Formula & System & Functional & Remark & E$_{seg}$ (best site, relative to the matching site in bulk NiSi, negative if bound) [eV] \\
\hline
Mn substituting for Ni at the (110) twin boundary in MnP-type NiSi & 1.47 solute atoms per nm² & GGA-PBEsol & not checked against measurements & -0.09 \\